Computed values

polar orthorhombic (Pca21) ZrO2 with Al on 6.25% of the cation sites and Cl on 3.12% of the anion sites (zero stress, one Zr30Al2O62Cl2 SQS supercell, best unconstrained minimum-energy path found for switching 32 f.u.) was studied in PBEsol (remark: not checked against measurements), where its ferroelectric switching energy barrier equals 50.6 meV per formula unit. Within r²SCAN+rVV10, a (110) slab in vacuum with 10 cation layers cleaved from bulk rock-salt GaN (space group Fm-3m) (2 by 2 cell, each surface having taken up 5 H2O for every 50 Å²) (remark: not checked against measurements) is found to have an effective coordination number (ECoN) of cation layer 1, counted from the surface (average of the two surfaces) of 4.6, an effective coordination number (ECoN) of cation layer 2, counted from the surface (average of the two surfaces) of 5.1, an effective coordination number (ECoN) of cation layer 3, counted from the surface (average of the two surfaces) of 5.75, an effective coordination number (ECoN) of cation layer 4, counted from the surface (average of the two surfaces) of 5.9 and an effective coordination number (ECoN) of cation layer 5, counted from the surface (average of the two surfaces) of 6.0. Within PBEsol on HSE06 geometries, the Mg–O complex (Mg_C–O_C) in cubic diamond (carbon) (charge 0, spin 1, about Cs symmetry, nucleus: C with 4 C at 1.53 to 1.55 Å, 6.13 Å from the atom with the most spin, mean of 2 alike) (remark: the ground state is unsure) is found to have a ¹³C Fermi contact term a of 10.2 MHz, a dipolar ¹³C hyperfine coupling constant T (A∥ = a_iso + 2T) of 2.11 MHz and a net unpaired spin inside the atomic Voronoi polyhedron of 0.031 electrons. Within DD-r²SCAN, a Cl atom occupying an O lattice site (Cl_O) in alpha-alumina in R-3c (total spin moment of 1 μB in the 0 charge state and 0 μB in the -1 charge state) (remark: one charge is never the lowest (negative U); such barriers missed their lab check, and real ones can be far lower) is found to have an electron capture barrier Eb (classical, CCD, initial charge state q = 0) of 0.01 eV and a nonradiative electron capture barrier in the Marcus approximation, charge state 0 before capture of 0.01 eV. A Ga atom (bonded to 5 O; 4.00 Å from the defect) at interstitial H (charge -1; as a hydroxyl; nearest metals Ga at 2.4 Å, In at 2.5 Å, In at 2.8 Å, In at 3.0 Å and In at 3.6 Å) in amorphous InGaZnO_x (In/Ga/Zn molar ratio 3/2/1) was studied in LAK on r²SCAN geometries (remark: such values missed their lab check; a learned potential made the glass; it may ionize in a larger cell; metals trap two of the electrons, and in HSE06 such forms are almost never as stable as charge +1), where its nuclear quadrupole coupling constant C_Q of ⁷¹Ga equals 23.4 MHz. Within LAK on r²SCAN geometries, an O atom (bonded to 2 In and 1 Ga at 1.92 to 2.17 Å) in amorphous ternary oxide containing indium and gallium in a mole ratio of 3 to 1 (non-defective cell, melt-quench realization 5) (remark: such values missed their lab check; a learned potential made the glass) is found to have a ¹⁷O quadrupolar coupling constant C_Q of 2.63 MHz. the cleavage of the Hf–O bond by aqueous H2PO4⁻ in the Hf(OH)3-OHf(OH)3 cluster model of HfO2 (3 additional explicit water molecules, 1 M etchant, pathway in which the metal first binds the incoming group) was studied in LC-ωPBE-D3(BJ)/SMD//B3LYP-D4 (remark: this method missed its lab check; includes the metal's uptake of water; the metal may hold too few waters; forms with a further bridge, which can be much lower, were left out), where its complexation free energy at 25 °C (reactant complex minus separated reactants) equals -97.1 kJ mol⁻¹, its first transition-state free energy referenced to the reactants at infinite separation (hafnium–oxygen bond formation, 25 °C) equals -89.9 kJ mol⁻¹, its Gibbs free energy of the intermediate (bond intact, new non-water ligand on the metal) relative to the separated reactants at 25 °C equals -146.7 kJ mol⁻¹, its ΔG(TS2, Hf–O cleavage + H transfer) vs. separated reactants at 25 °C equals -103.6 kJ mol⁻¹ and its relative Gibbs energy of the post-reaction complex (25 °C, separated reactants as zero) equals -115.8 kJ mol⁻¹. wurtzite AlN with Hf on 6.25% of the cation sites and compensating vacancies on 2.08% of the cation sites ((0001) film at -1% biaxial strain, one quasi-random Al44Hf3N48 cell, lowest unconstrained path found for polarization reversal in 48 formula units) was studied in r²SCAN (remark: not checked against measurements), where its ferroelectric switching energy barrier equals 80.1 meV per formula unit. Ti(N(CH3)2)2Cl2 adsorbed on Al-terminated γ-TiAl(110) precovered with 3.7 CH3CH(CH2)CH3 per nm² (1.37 nm² cell) was studied in optB88-vdW//rev-vdW-DF2 (remark: the same calculation in rev-vdW-DF2 missed its lab check on clean surfaces; the surface itself rearranges; may include a further rebuilding of the surface; it binds differently on the clean surface), where its weakening of adsorption relative to the clean surface (positive if weaker) equals 1.63 eV. Within DD-RSH-CAM, a Pd interstitial defect (Pd_i) in zinc-blende cadmium sulfide (remark: a lower state may be missing; this method missed its lab check on levels) is found to have a ZPL (h⁺ capture at q = 0) of 1.42 eV, a lattice reorganization energy λ (h⁺ capture, initial q = 0) of 0.44 eV, a mean energy of the phonons coupled to hole capture by a centre of charge 0 of 26 meV, a lower-bound estimate of the Huang–Rhys parameter S for hole trapping in charge state 0 of 17.3, a classical energy barrier for hole capture by multiphonon emission at charge 0 of 0.54 eV and a PL peak position for radiative hole capture by the 0 charge state of 0.98 eV. gas-phase ligand exchange between TaF5 and SiCl(CH3)3 to form TaClF4 and SiF(CH3)3 was studied in PBE0-D3(BJ)//ωB97X-D3(BJ) (remark: not checked against measurements), where its enthalpic barrier at 298 K from infinitely separated reactants along the singlet reaction path equals 33.1 kJ mol⁻¹. Within r²SCAN+rVV10//rev-vdW-DF2, the reaction CH3CH2I* → CH3CHI* + H* on Mo(110) precovered with 2.3 acac per nm² (1.75 nm² cell, acac: acetylacetonate) (remark: the same calculation in rev-vdW-DF2 missed its lab check on clean surfaces' barriers; the layer has a lower arrangement that the search missed) is found to have an energy barrier for the surface reaction from the adsorbed initial state of 0.99 eV. Within HSE06, V_O with added H near the a-HfO2/a-Al2O3 interface (0.9 angstroms inside the HfO2 (amorphous) from interface 1) (remark: one site in one model; the passivant doesn't stay bonded at the defect; this method missed its lab check) is found to have an isotropic Hf-177 hyperfine coupling constant of the atom with the largest spin density, charge state +2 of 495.1 MHz. Within PBEsol, one adsorbed B atom on an Rh(111) substrate is found to have a shortest distance to an Rh atom at the most stable adsorption site of 1.96 angstrom, an adatom z coordinate at its ground-state site, with the clean surface's topmost atom at z = 0 of 1.13 angstrom, a Bader charge q in the most favorable site of 0.37 e, an adatom spin moment magnitude (Hirshfeld) at the preferred adsorption site of 0.00 μ_B and an energy in the hcp hollow less that in the fcc hollow of -0.250 eV. Within PBEsol (partly with r²SCAN force constants) + T-matrix, K on Zn's site in wurtzite ZnO in P63mc (charge -1) (remark: not checked against measurements; the defect's scattering is probably a little low; a charged defect's resonance can depend on the cell's size) is found to have a f_res,min from the phonon scattering phase shifts, sharp or broad resonance of 1.8 THz. TS1 for cleavage of the Si–N bond of Si(NH2)3–NH2 (silicon nitride cluster model) by aqueous HF (no further explicit waters, etchant at 1 mol/L, associative path; at this point: Si-F forms and H transfer) was studied in B3LYP-D4/C-PCM, where its Si–N distance to the leaving group equals 1.866 angstrom, its absolute value of the imaginary frequency equals 196 1/cm, its forming Si–F bond distance equals 2.403 angstrom and its angle of the bond being formed to the leaving-group bond equals 71 deg.